| crystal | symmetry | functional | remark | energy relative to the composition-weighted average of Fe3Co2Ni and Fe3Co2Pt in their Cmmm forms [meV/atom] |
|---|---|---|---|---|
| PtNiCo4Fe6 | C2/m | PW91 | doubtful: it includes the strain energy of another functional's geometry | 3.145 |